Calculated properties

crystal & space group & case & method & result \\
\hline
ordered In1.5Al1.5N2As & P3m1 & (0001) biaxial strain, ε = -1.5% & MACE-MPA-0 (machine-learned potential) & total energy per atom referenced to zero strain 4.004 meV per atom; direction-averaged in-plane stress σip (positive for tension) -2.537 GPa \\
ordered In0.5Al0.5BN2 & P3m1 & - & DFT (PBEsol) & volume per atom 9.2 Å^3/atom \\
Ag2NiV2F14 & C2/m & - & PBE+U & formation energy -2.37 eV per atom \\
MgCdSe2 & P3m1 & - & DFT (PBE) & formation energy -0.94 eV per atom \\